First-principles data

[r²SCAN+rVV10] HfCl4 adsorbed on chlorinated α-Al2O3(0001), with 5.1 terminal Cl and 5.1 bridging OH per nm², coverage 0.73 per nm², intact: shortest Hf_ads–Cl_surf bond distance = 2.59 Å, shortest Cl_ads–Al_surf bond distance = 2.38 Å, largest change in Hf-Cl bond length on adsorption = 0.258 Å